Task: estimate the rev-vdW-DF2 result for the band of the antisymmetric N-C stretch of CH3 bonded to N (mixed with the rock of CH3 bonded to N; 2 modes per cell) at the reacting site after the step O-SiMe3* + SiH(NMe2)3 → O-SiH(NMe2)2* + SiMe3(NMe2) (earlier: SiMe3(NMe2) binds at O-H and loses NMe2 as HNMe2) on α-cristobalite SiO2(101) with a single-silanol density of 4.9 nm⁻² (1.6 nm² surface cell) (remark: not checked against measurements; the product may have lower forms).
Answer: IR intensity per cell with the field normal to the surface 21 km/mol

Task: estimate the rev-vdW-DF2 result for the band of the Sn-H stretch of SnH3 bonded to Si (one mode per cell) at the reacting site after the step SnH4(g) → SnH3* + H* (at two bonded surface atoms (bare Si and bare Si)) on Si(110) surface with all other sites capped by H (1.3 nm² surface cell) (remark: not checked against measurements; the product may have lower forms).
Answer: IR intensity per cell with the field normal to the surface 0.2 km/mol